* In2AlGaN2As2 (Pmm2), superlattice with 2/2 periodicity: DFT-PBE mean distance from Al to its 2 nearest neighbours 1.965 Å